Relaxed structures from a DFT study of a Ge dangling bond (backed by three Si) near the interface of SiO2 on relaxed Si0.75Ge0.25(001)

They can include metastable forms and reference structures, such as a clean host or a free molecule. Learned potentials proposed many of the starting structures, and made any amorphous part.

A reaction's end (Ge24H5O72Si112, charge +1), relaxed in r2SCAN:
213
Lattice="10.9898 0 0 0 10.9898 0 0.0872 0.6446 30.3031" pbc="T T T"
H 2.695 8.363 0.018
O 10.602 5.268 0.115
O 3.458 0.221 0.226
O 10.904 0.374 0.311
Ge 6.652 1.261 0.533
Ge 1.703 7.324 0.525
O 5.007 9.298 0.621
Si 4.671 4.742 0.677
Si 6.524 6.343 0.672
Si 9.845 10.188 0.772
Si 0.901 1.552 0.865
Si 9.454 4.425 0.895
Si 5.703 8.285 1.748
Si 5.591 2.95 1.916
Si 2.861 5.716 1.876
Si 0.084 8.49 1.905
Si 2.654 0.451 1.955
Si 8.203 0.21 2.051
Si 10.787 3.026 2.177
Si 8.149 5.735 2.244
Si 4.206 7.091 3.244
Si 4.181 1.644 3.284
Si 1.441 4.354 3.261
Si 9.671 7.162 3.326
Si 6.931 9.682 3.278
Si 1.506 9.778 3.258
Si 9.529 1.565 3.47
Si 6.927 4.183 3.461
Ge 5.509 0.127 4.621
Ge 0.062 0.159 4.673
Si 2.792 2.988 4.663
Ge 5.499 5.65 4.695
Ge 0.043 5.707 4.669
Si 2.866 8.449 4.655
Si 8.329 8.467 4.728
Si 8.275 2.923 4.872
Ge 6.874 1.508 6.138
Ge 1.442 1.592 6.074
Si 4.125 4.306 6.111
Si 9.678 4.327 6.124
Ge 1.451 7.1 6.071
Ge 6.942 7.054 6.083
Si 4.156 9.797 6.083
Si 9.674 9.797 6.119
Si 5.535 8.446 7.444
Si 2.808 0.178 7.457
Si 8.312 0.165 7.488
Si 5.496 2.932 7.476
Si 0.049 2.954 7.468
Si 2.786 5.684 7.469
Si 8.306 5.675 7.483
Si 0.048 8.442 7.481
Si 4.141 1.567 8.831
Si 9.664 1.576 8.817
Si 1.43 4.298 8.819
Si 6.928 4.279 8.81
Si 4.159 7.076 8.799
Si 9.65 7.069 8.828
Si 1.444 9.796 8.825
Si 6.926 9.783 8.811
Si 8.314 2.937 10.183
Si 2.803 2.953 10.185
Ge 11.005 5.645 10.193
Ge 5.518 5.664 10.17
Si 2.817 8.433 10.191
Si 8.28 8.441 10.178
Ge 0.048 11.171 10.206
Ge 5.542 11.167 10.196
Ge 1.454 1.604 11.621
Ge 6.952 1.589 11.616
Si 4.148 4.295 11.579
Si 9.641 4.269 11.605
Ge 1.438 7.029 11.586
Ge 6.912 7.067 11.587
Si 4.171 9.783 11.584
Si 9.628 9.781 11.557
Si 8.278 5.651 12.939
Si 10.971 8.393 12.89
Si 0.043 2.967 13.011
Si 5.549 3.007 12.959
Si 2.785 5.607 12.986
Si 5.503 8.419 12.98
Si 2.858 11.176 12.95
Si 8.33 11.153 12.971
Si 1.378 9.778 14.139
Si 4.253 1.595 14.297
Si 9.658 1.59 14.333
Si 4.083 7.041 14.312
Si 9.655 6.977 14.283
Si 6.969 9.739 14.288
Si 1.442 4.268 14.434
Si 6.876 4.403 14.36
Si 8.286 3.016 15.632
Si 2.644 8.414 15.563
Si 8.336 8.368 15.644
Ge 0.075 11.133 15.634
Si 2.826 2.822 15.749
Ge 5.674 11.169 15.655
Ge 0.06 5.718 15.812
Ge 5.466 5.804 15.795
Ge 3.748 10.139 16.704
Si 2.009 0.813 16.841
Si 10.117 9.329 16.842
Si 7.106 1.575 17.001
Si 0.879 7.694 16.968
Si 4.202 4.229 17.087
Si 6.889 7.243 17.143
Ge 9.746 4.132 17.181
H 10.755 3.066 17.629
O 8.349 0.942 17.898
O 7.528 6.114 18.12
O 3.274 5.064 18.201
O 6.31 8.389 18.182
H 3.942 9.736 18.154
Si 5.466 2.614 18.278
O 9.717 9.742 18.394
O 1.837 0.664 18.505
O 1.108 7.589 18.619
O 4.338 1.488 18.686
Si 8.73 5.41 18.936
Si 8.828 10.918 19.06
O 0.862 5.102 19.318
Si 2.893 1.496 19.414
O 2.227 2.947 19.386
Si 2.355 4.522 19.424
O 9.751 6.575 19.449
O 6.083 3.122 19.689
Si 0.364 6.602 19.666
Si 6.452 9.049 19.657
O 7.471 10.296 19.688
O 9.719 0.699 20.188
O 4.998 9.569 20.185
O 8.072 4.724 20.258
Si 6.621 4.196 20.75
O 6.984 7.969 20.761
O 3.131 1.05 20.937
O 2.96 4.897 20.867
O 5.533 5.386 20.855
O 3.781 7.361 20.895
O 0.76 6.916 21.196
Si 4.106 5.868 21.419
Si 4.186 8.842 21.394
Si 10.257 11.278 21.662
O 9.943 9.702 21.814
O 2.869 9.641 21.856
O 0.847 11.455 21.955
Si 2.432 11.186 22.108
O 6.779 3.439 22.161
Si 6.734 8.008 22.367
O 5.26 8.658 22.62
O 9.426 1.091 22.788
Si 0.45 6.657 22.754
O 4.046 5.823 23.033
O 6.865 6.516 22.955
O 10.127 7.495 23.133
O 7.828 8.905 23.131
Si 9.435 8.927 23.127
O 10.971 5.165 23.175
O 2.976 0.603 23.577
O 1.768 7.023 23.633
Si 6.36 3.073 23.671
O 4.968 2.273 23.757
Si 9.04 1.812 24.175
Si 3.103 6.337 24.244
O 7.459 2.068 24.272
O 9.824 3.194 24.256
Si 10.043 4.758 24.441
Si 7.077 5.869 24.422
O 6.282 4.46 24.514
O 9.896 9.601 24.488
Si 3.912 1.41 24.614
O 8.647 5.561 24.596
O 3.904 7.412 25.149
O 2.754 5.063 25.166
O 2.988 2.454 25.429
O 9.434 0.955 25.485
O 6.503 6.931 25.519
O 4.633 11.445 25.731
O 10.84 5.009 25.824
Si 10.086 10.51 25.762
O 0.695 10.634 25.991
Si 3.136 3.874 26.166
Si 5.138 7.517 26.194
O 5.248 9.063 26.683
O 4.593 4.059 26.845
Si 4.501 10.459 27.014
O 9.412 9.838 27.08
O 2.93 10.237 27.331
O 2.164 3.878 27.442
Si 10.58 5.072 27.402
Si 1.443 10.829 27.401
O 4.851 6.61 27.509
O 9.085 5.608 27.727
O 1.393 1.401 27.768
Si 5.121 5.081 27.977
O 0.661 6.135 28.02
O 10.747 3.591 28.109
O 6.688 4.717 28.119
Si 1.218 2.907 28.279
O 5.096 11.085 28.429
Si 10.044 9.536 28.53
O 0.617 10.01 28.527
Si 7.927 5.446 28.835
O 10.07 7.987 28.94
O 4.41 4.902 29.428
Si 0.292 6.979 29.356
O 7.365 6.848 29.481
H 7.433 2.395 29.578
O 9.227 10.335 29.676
O 1.719 2.855 29.835
H 3.142 1.581 29.987
O 8.507 4.51 30.044
Si 5.135 11.29 30.043

A reaction's end (Ge24H5O72Si112, charge +1), relaxed in r2SCAN:
213
Lattice="10.9898 0 0 0 10.9898 0 0.0872 0.6446 30.3031" pbc="T T T"
H 2.748 8.325 0.036
O 10.645 5.244 0.122
O 5.522 9.049 0.201
O 10.944 0.346 0.29
Ge 6.649 1.258 0.54
Ge 1.727 7.31 0.537
O 3.65 10.724 0.545
Si 4.674 4.685 0.708
Si 1.01 1.489 0.811
Si 6.592 6.186 0.766
Si 9.882 10.18 0.769
Si 9.532 4.343 0.882
Si 2.761 0.342 1.846
Si 5.826 8.144 1.826
Si 2.861 5.686 1.881
Si 0.115 8.488 1.921
Si 8.228 0.207 2.036
Si 5.582 2.903 1.954
Si 10.862 2.933 2.164
Si 8.247 5.622 2.288
Si 4.174 7.086 3.246
Si 4.143 1.602 3.286
Si 1.442 4.326 3.271
Si 9.697 7.148 3.328
Si 6.945 9.698 3.275
Si 1.521 9.812 3.261
Si 9.539 1.554 3.479
Si 6.928 4.143 3.484
Ge 5.499 0.119 4.625
Ge 0.059 0.138 4.681
Si 2.796 2.967 4.668
Ge 5.512 5.645 4.693
Ge 0.055 5.69 4.678
Si 8.335 8.447 4.723
Si 2.849 8.456 4.663
Si 8.28 2.896 4.893
Ge 6.877 1.484 6.149
Ge 1.436 1.58 6.079
Si 4.123 4.295 6.107
Si 9.682 4.314 6.13
Ge 6.945 7.048 6.087
Ge 1.457 7.085 6.079
Si 4.16 9.781 6.091
Si 9.673 9.787 6.122
Si 2.809 0.17 7.458
Si 0.051 2.943 7.476
Si 5.5 2.924 7.473
Si 2.792 5.673 7.475
Si 8.31 5.665 7.486
Si 0.047 8.43 7.482
Si 5.537 8.436 7.452
Si 8.312 11.135 7.499
Si 4.14 1.563 8.831
Si 9.664 1.566 8.821
Si 1.431 4.29 8.823
Si 6.929 4.271 8.811
Si 4.16 7.066 8.804
Si 9.65 7.062 8.832
Si 1.444 9.788 8.826
Si 6.925 9.773 8.822
Si 2.804 2.948 10.189
Si 8.314 2.931 10.185
Ge 11.007 5.639 10.195
Ge 5.521 5.657 10.174
Si 2.817 8.427 10.193
Si 8.281 8.433 10.184
Ge 0.05 11.164 10.208
Ge 5.54 11.165 10.198
Ge 1.454 1.6 11.624
Ge 6.951 1.587 11.617
Si 4.147 4.29 11.582
Si 9.641 4.265 11.606
Ge 1.437 7.027 11.587
Ge 6.912 7.062 11.592
Si 4.169 9.781 11.585
Si 9.628 9.777 11.56
Si 8.28 5.649 12.943
Si 10.971 8.392 12.892
Si 0.043 2.966 13.012
Si 5.549 3.005 12.961
Si 2.785 5.606 12.986
Si 5.503 8.419 12.98
Si 2.858 11.175 12.953
Si 8.33 11.152 12.972
Si 1.376 9.779 14.14
Si 4.253 1.595 14.299
Si 9.656 1.591 14.333
Si 4.081 7.043 14.311
Si 9.654 6.979 14.286
Si 6.968 9.741 14.289
Si 1.44 4.27 14.434
Si 6.875 4.404 14.361
Si 8.286 3.019 15.631
Si 2.644 8.416 15.563
Si 8.337 8.373 15.646
Ge 0.074 11.136 15.634
Si 2.825 2.826 15.746
Ge 5.675 11.171 15.659
Ge 0.062 5.722 15.813
Ge 5.465 5.809 15.792
Ge 3.746 10.143 16.704
Si 2.007 0.818 16.839
Si 10.116 9.336 16.849
Si 7.107 1.581 17.003
Si 0.879 7.7 16.969
Si 4.199 4.235 17.082
Si 6.884 7.251 17.139
Ge 9.745 4.137 17.18
H 10.752 3.072 17.632
O 8.352 0.956 17.902
O 7.524 6.124 18.115
O 3.27 5.073 18.194
O 6.303 8.397 18.177
H 3.934 9.741 18.155
Si 5.463 2.623 18.274
O 9.721 9.758 18.401
O 1.835 0.672 18.502
O 1.111 7.596 18.619
O 4.337 1.496 18.682
Si 8.728 5.421 18.928
Si 8.826 10.931 19.065
O 0.858 5.109 19.314
Si 2.892 1.505 19.41
O 2.227 2.957 19.382
Si 2.352 4.532 19.419
O 9.75 6.588 19.439
Si 6.444 9.063 19.649
O 6.075 3.139 19.685
Si 0.361 6.61 19.662
O 7.465 10.307 19.68
O 9.702 0.712 20.204
O 4.992 9.59 20.175
O 8.069 4.738 20.25
Si 6.617 4.215 20.741
O 5.528 5.405 20.848
O 6.973 7.986 20.757
O 3.13 1.061 20.933
O 2.957 4.912 20.86
O 3.776 7.38 20.868
O 0.752 6.923 21.193
Si 4.099 5.892 21.405
Si 4.175 8.859 21.378
Si 10.247 11.301 21.679
O 2.853 9.651 21.841
O 9.94 9.724 21.838
O 0.841 0.488 21.95
Si 2.423 11.198 22.1
O 6.782 3.462 22.152
Si 6.719 8.03 22.361
O 5.244 8.677 22.61
Si 0.422 6.649 22.745
O 9.432 1.125 22.81
O 6.851 6.538 22.948
O 4.036 5.868 23.018
O 10.925 5.153 23.137
O 10.095 7.488 23.115
O 7.812 8.926 23.127
Si 9.421 8.929 23.133
O 2.969 0.608 23.569
O 1.732 7.003 23.642
O 4.979 2.256 23.721
Si 6.348 3.096 23.656
Si 9.043 1.829 24.208
Si 3.087 6.343 24.24
O 7.473 2.14 24.283
O 9.883 3.178 24.355
Si 10.028 4.764 24.433
Si 7.04 5.874 24.408
O 6.208 4.485 24.49
O 9.884 9.568 24.51
Si 3.924 1.408 24.592
O 8.599 5.508 24.57
O 2.775 5.048 25.142
O 3.876 7.418 25.164
O 3.023 2.449 25.432
O 9.364 0.918 25.499
O 6.481 6.942 25.511
O 4.656 11.43 25.691
O 10.832 5.14 25.783
Si 10.057 10.492 25.777
O 0.662 10.657 25.995
Si 3.151 3.874 26.163
Si 5.118 7.522 26.199
O 5.226 9.066 26.714
O 4.602 4.071 26.855
Si 4.481 10.482 26.992
O 9.403 9.803 27.098
O 2.91 10.276 27.293
O 2.156 3.892 27.413
Si 10.58 5.125 27.364
Si 1.422 10.861 27.399
O 4.86 6.619 27.525
O 9.088 5.666 27.72
O 1.343 1.425 27.773
O 10.72 3.623 28.006
Si 5.134 5.086 27.988
O 0.674 6.157 28.013
O 6.705 4.733 28.124
Si 1.188 2.943 28.257
O 5.068 11.125 28.405
Si 10.058 9.521 28.543
O 0.625 10.002 28.52
Si 7.953 5.449 28.839
O 10.085 7.98 28.984
O 4.435 4.907 29.443
Si 0.317 6.97 29.369
O 7.373 6.831 29.536
H 7.416 2.411 29.585
O 9.234 10.322 29.684
O 1.616 2.979 29.813
H 6.043 9.199 29.79
O 8.553 4.495 30.023
Si 5.125 11.308 30.024

A reaction's end (Ge24H5O72Si112, charge +1), relaxed in r2SCAN:
213
Lattice="10.9898 0 0 0 10.9898 0 0.0872 0.6446 30.3031" pbc="T T T"
H 2.985 8.321 0.018
O 10.478 5.433 0.097
O 10.918 0.345 0.296
O 5.218 9.098 0.417
O 3.487 10.944 0.373
Ge 6.592 1.193 0.527
Ge 1.41 7.053 0.647
Si 4.692 4.681 0.661
Si 6.568 6.25 0.684
Si 0.959 1.516 0.818
Si 9.846 10.193 0.786
Si 9.471 4.39 0.889
Si 5.773 8.221 1.7
Si 2.731 0.391 1.803
Si 5.577 2.89 1.922
Si 2.909 5.652 1.909
Si 8.19 0.215 2.04
Si 0.04 8.518 1.993
Si 10.83 2.987 2.139
Si 8.16 5.646 2.269
Si 4.213 7.117 3.227
Si 1.552 9.815 3.244
Si 4.139 1.598 3.264
Si 1.425 4.321 3.283
Si 6.932 9.663 3.258
Si 9.641 7.115 3.358
Si 9.524 1.57 3.45
Si 6.895 4.134 3.47
Ge 0.051 0.142 4.647
Ge 5.497 0.106 4.6
Si 2.797 2.953 4.663
Ge 5.479 5.63 4.681
Ge 0.041 5.686 4.688
Si 2.855 8.445 4.652
Si 8.306 8.452 4.734
Si 8.265 2.897 4.876
Ge 6.866 1.474 6.13
Ge 1.425 1.569 6.066
Si 4.113 4.286 6.107
Si 9.666 4.301 6.129
Ge 6.922 7.032 6.079
Ge 1.454 7.086 6.072
Si 4.157 9.78 6.08
Si 9.671 9.785 6.105
Si 2.803 0.162 7.448
Si 5.527 8.427 7.446
Si 0.042 2.93 7.468
Si 5.494 2.912 7.465
Si 2.781 5.665 7.47
Si 8.296 5.657 7.479
Si 0.043 8.429 7.471
Si 8.306 11.13 7.483
Si 4.136 1.552 8.823
Si 9.656 1.553 8.814
Si 1.423 4.279 8.816
Si 6.923 4.257 8.806
Si 4.153 7.057 8.799
Si 9.643 7.056 8.819
Si 1.44 9.779 8.819
Si 6.923 9.763 8.809
Si 2.801 2.938 10.181
Si 8.31 2.918 10.18
Ge 5.515 5.645 10.166
Ge 10.998 5.629 10.187
Si 2.813 8.418 10.187
Si 8.277 8.424 10.175
Ge 0.045 11.153 10.201
Ge 5.537 11.153 10.189
Ge 1.451 1.588 11.614
Ge 6.948 1.573 11.614
Si 4.146 4.278 11.577
Si 9.637 4.251 11.601
Ge 1.435 7.013 11.579
Ge 6.91 7.047 11.581
Si 4.168 9.769 11.579
Si 9.626 9.764 11.555
Si 8.272 5.631 12.937
Si 10.972 8.378 12.885
Si 2.858 11.167 12.945
Si 0.045 2.952 13.006
Si 5.549 2.993 12.96
Si 2.785 5.594 12.981
Si 5.502 8.404 12.97
Si 8.328 11.138 12.968
Si 1.379 9.768 14.13
Si 4.251 1.584 14.299
Si 9.658 1.578 14.327
Si 4.085 7.03 14.306
Si 9.655 6.957 14.272
Si 6.966 9.72 14.281
Si 1.447 4.252 14.43
Si 6.871 4.389 14.368
Si 8.291 3.002 15.633
Si 8.337 8.346 15.629
Si 2.649 8.408 15.552
Ge 0.079 11.124 15.625
Ge 5.671 11.15 15.647
Si 2.834 2.819 15.758
Ge 0.062 5.701 15.8
Ge 5.457 5.796 15.802
Ge 3.746 10.13 16.708
Si 2.009 0.809 16.839
Si 10.119 9.31 16.817
Si 0.881 7.679 16.942
Si 7.103 1.553 16.988
Si 4.197 4.233 17.118
Si 6.902 7.22 17.138
Ge 9.758 4.119 17.183
H 10.774 3.061 17.631
O 8.34 0.907 17.882
O 7.53 6.081 18.111
O 3.256 5.045 18.24
O 6.343 8.374 18.178
H 3.947 9.729 18.159
Si 5.483 2.61 18.279
O 9.721 9.71 18.372
O 1.832 0.674 18.501
O 1.111 7.588 18.59
O 4.321 1.515 18.672
Si 8.743 5.401 18.935
Si 8.844 10.894 19.041
Si 2.884 1.505 19.415
O 2.193 2.947 19.436
O 0.863 5.138 19.414
O 9.745 6.59 19.43
Si 2.343 4.523 19.48
O 6.16 3.052 19.687
Si 0.354 6.652 19.673
Si 6.488 9.019 19.658
O 7.503 10.27 19.701
O 9.77 0.685 20.133
O 5.031 9.524 20.186
O 8.101 4.708 20.262
Si 6.658 4.15 20.746
O 7.022 7.925 20.75
O 5.546 5.323 20.793
O 3.165 1.028 20.921
O 2.966 4.884 20.92
O 3.829 7.319 20.952
O 0.704 7.101 21.18
Si 4.16 5.815 21.441
Si 4.239 8.81 21.415
Si 10.295 11.295 21.619
O 9.861 9.757 21.836
O 2.931 9.621 21.876
O 0.893 11.38 21.919
Si 2.481 11.164 22.098
O 6.788 3.423 22.174
Si 6.771 7.93 22.353
O 5.329 8.642 22.627
O 9.546 1.217 22.709
Si 0.567 6.832 22.761
O 6.812 6.425 22.925
O 10.996 5.361 23.124
O 4.173 5.723 23.059
O 7.898 8.715 23.168
Si 9.463 9.028 23.211
O 10.465 7.807 23.408
O 1.972 7.05 23.52
O 3.024 0.62 23.555
Si 6.438 3.038 23.697
O 5.003 2.323 23.824
O 9.566 3.453 23.945
Si 9.098 1.94 24.069
O 7.494 1.931 24.216
Si 3.207 6.297 24.226
Si 10.024 4.919 24.335
Si 7.133 5.894 24.421
O 9.63 9.931 24.508
Si 3.935 1.419 24.623
O 6.517 4.403 24.582
O 8.735 5.859 24.57
O 2.736 5.054 25.134
O 3.964 7.369 25.167
O 9.732 1.311 25.424
O 2.977 2.445 25.422
O 6.533 6.931 25.519
O 10.817 4.909 25.742
Si 10.116 10.772 25.749
O 4.638 11.443 25.738
O 0.728 10.627 25.954
Si 3.118 3.871 26.147
Si 5.185 7.517 26.214
O 5.284 9.065 26.687
O 4.58 4.091 26.809
Si 4.52 10.456 27.024
O 9.409 10.199 27.1
Si 10.532 4.957 27.314
O 2.944 10.166 27.296
O 2.142 3.882 27.414
Si 1.486 10.818 27.369
O 4.916 6.615 27.539
O 9.05 5.515 27.672
O 1.448 1.38 27.755
O 10.712 3.486 27.996
Si 5.116 5.064 27.976
O 0.596 6.035 27.962
O 6.665 4.639 28.159
Si 1.215 2.884 28.25
O 5.059 11.092 28.437
Si 10.048 9.632 28.465
O 0.65 10.006 28.506
O 10.038 8.027 28.634
Si 7.932 5.36 28.826
Si 0.155 6.982 29.179
O 4.378 4.897 29.415
O 7.415 6.768 29.491
H 7.382 2.356 29.588
O 9.253 10.265 29.713
O 1.6 2.965 29.811
H 2.501 9.141 29.838
O 8.573 4.438 30.017
Si 5.052 11.218 30.073

A reaction's end (Ge24H5O72Si112, charge +1), relaxed in r2SCAN:
213
Lattice="10.9898 0 0 0 10.9898 0 0.0872 0.6446 30.3031" pbc="T T T"
O 10.637 5.265 0.117
H 2.722 8.37 0.055
O 10.984 0.265 0.24
O 5.277 9.126 0.436
O 3.496 10.952 0.372
Ge 6.6 1.212 0.528
Ge 1.743 7.313 0.551
Si 4.705 4.702 0.682
Si 6.576 6.269 0.707
Si 1.025 1.584 0.86
Si 9.5 4.376 0.865
Si 9.776 10.083 0.895
Si 5.772 8.226 1.724
Si 2.766 0.388 1.817
Si 5.598 2.911 1.933
Si 2.892 5.688 1.883
Si 0.121 8.447 1.969
Si 8.178 0.246 2.082
Si 10.79 2.956 2.174
Si 8.205 5.654 2.251
Si 1.452 4.315 3.249
Si 4.219 7.096 3.235
Si 1.536 9.828 3.247
Si 4.168 1.609 3.274
Si 9.678 7.116 3.348
Si 6.942 9.652 3.28
Si 9.534 1.547 3.511
Si 6.93 4.154 3.469
Ge 5.512 0.108 4.614
Si 2.865 8.449 4.641
Ge 0.073 0.134 4.689
Si 2.803 2.959 4.658
Ge 5.508 5.644 4.686
Ge 0.061 5.669 4.674
Si 8.338 8.443 4.735
Si 8.272 2.911 4.895
Ge 6.875 1.481 6.143
Ge 1.448 1.58 6.081
Si 4.132 4.291 6.099
Si 9.687 4.308 6.137
Ge 6.947 7.036 6.088
Ge 1.465 7.085 6.061
Si 4.163 9.778 6.08
Si 9.682 9.777 6.126
Si 5.541 8.431 7.446
Si 2.818 0.163 7.456
Si 0.057 2.936 7.477
Si 5.501 2.918 7.471
Si 2.798 5.671 7.463
Si 8.314 5.662 7.488
Si 0.058 8.421 7.478
Si 8.317 11.134 7.493
Si 4.147 1.557 8.83
Si 9.669 1.559 8.82
Si 1.439 4.29 8.818
Si 6.933 4.263 8.809
Si 4.165 7.062 8.798
Si 9.657 7.058 8.83
Si 1.452 9.78 8.822
Si 6.929 9.768 8.814
Si 2.81 2.945 10.183
Si 8.32 2.925 10.183
Ge 11.013 5.635 10.193
Ge 5.526 5.652 10.169
Si 2.825 8.421 10.19
Si 8.286 8.43 10.178
Ge 0.056 11.156 10.205
Ge 5.547 11.159 10.195
Ge 1.46 1.595 11.618
Ge 6.957 1.58 11.616
Si 4.153 4.286 11.578
Si 9.646 4.261 11.603
Ge 1.443 7.022 11.585
Ge 6.918 7.057 11.586
Si 4.177 9.775 11.582
Si 9.633 9.772 11.557
Si 8.284 5.645 12.939
Si 10.977 8.387 12.889
Si 2.865 11.17 12.947
Si 0.049 2.96 13.007
Si 5.555 3 12.958
Si 2.79 5.601 12.983
Si 5.51 8.414 12.976
Si 8.336 11.146 12.971
Si 1.381 9.776 14.136
Si 4.26 1.589 14.296
Si 9.663 1.588 14.33
Si 4.087 7.039 14.306
Si 9.659 6.974 14.282
Si 6.974 9.734 14.288
Si 1.446 4.263 14.431
Si 6.879 4.399 14.357
Si 8.292 3.014 15.628
Si 2.649 8.412 15.557
Si 8.343 8.366 15.645
Ge 0.081 11.132 15.63
Si 2.83 2.819 15.743
Ge 5.682 11.165 15.657
Ge 0.066 5.716 15.809
Ge 5.469 5.804 15.788
Ge 3.752 10.137 16.701
Si 2.014 0.812 16.839
Si 10.121 9.335 16.845
Si 7.112 1.577 17.001
Si 0.882 7.696 16.959
Si 4.2 4.233 17.077
Si 6.889 7.245 17.136
Ge 9.747 4.135 17.18
H 10.752 3.072 17.638
O 8.356 0.96 17.909
O 7.519 6.115 18.117
O 3.261 5.068 18.183
O 6.31 8.396 18.169
H 3.938 9.734 18.152
Si 5.468 2.623 18.268
O 9.731 9.761 18.397
O 1.842 0.666 18.504
O 1.113 7.594 18.609
O 4.339 1.498 18.68
Si 8.727 5.417 18.929
Si 8.834 10.931 19.066
O 0.853 5.11 19.314
Si 2.896 1.506 19.41
O 2.222 2.954 19.38
Si 2.346 4.529 19.41
O 9.746 6.589 19.432
Si 6.451 9.061 19.642
O 6.09 3.132 19.676
Si 0.358 6.613 19.652
O 7.475 10.302 19.68
O 9.709 0.706 20.211
O 4.999 9.59 20.167
O 8.073 4.735 20.257
Si 6.617 4.21 20.737
O 6.977 7.98 20.747
O 2.956 4.913 20.849
O 5.529 5.402 20.825
O 3.141 1.068 20.935
O 3.777 7.38 20.853
O 0.747 6.941 21.182
Si 4.103 5.891 21.386
Si 4.179 8.858 21.367
Si 10.261 11.312 21.686
O 2.86 9.653 21.833
O 9.949 9.74 21.873
O 0.856 0.493 21.951
Si 2.438 11.2 22.1
O 6.759 3.456 22.151
Si 6.72 8.021 22.351
O 5.245 8.671 22.599
Si 0.429 6.657 22.733
O 9.46 1.154 22.816
O 6.852 6.529 22.935
O 4.048 5.862 22.999
O 10.919 5.16 23.108
O 10.114 7.502 23.134
O 7.81 8.916 23.121
Si 9.416 8.931 23.151
O 2.981 0.598 23.574
O 1.744 6.994 23.625
Si 6.351 3.096 23.664
O 4.999 2.233 23.761
Si 9.071 1.858 24.212
Si 3.101 6.335 24.221
O 7.504 2.168 24.285
O 9.922 3.197 24.382
Si 10.038 4.788 24.419
Si 7.038 5.875 24.4
O 6.203 4.489 24.488
Si 3.925 1.391 24.617
O 8.597 5.505 24.556
O 9.837 9.557 24.552
O 2.795 5.036 25.121
O 3.882 7.412 25.143
O 3.007 2.441 25.432
O 9.393 0.944 25.505
O 6.486 6.948 25.499
O 4.622 11.418 25.736
O 10.848 5.208 25.754
Si 10.036 10.502 25.794
O 0.648 10.617 26.024
Si 3.174 3.87 26.148
Si 5.116 7.515 26.19
O 5.204 9.052 26.703
O 4.626 4.04 26.838
Si 4.479 10.46 27.041
O 9.382 9.86 27.139
Si 10.586 5.164 27.333
O 2.888 10.252 27.333
O 2.191 3.926 27.414
Si 1.432 10.895 27.392
O 4.847 6.588 27.494
O 1.359 1.464 27.75
O 9.098 5.695 27.697
O 10.727 3.645 27.941
Si 5.147 5.067 27.969
O 0.693 6.162 28.013
O 6.722 4.731 28.093
Si 1.194 2.99 28.222
O 5.056 11.091 28.44
Si 10.022 9.556 28.575
O 0.564 10.199 28.612
Si 7.959 5.458 28.814
O 10.149 8.015 28.946
O 4.452 4.888 29.426
Si 0.345 6.974 29.371
O 7.401 6.837 29.502
H 7.422 2.382 29.609
O 1.551 2.994 29.799
O 9.203 10.3 29.755
H 0.479 11.403 29.769
O 8.57 4.492 29.985
Si 5.064 11.218 30.075
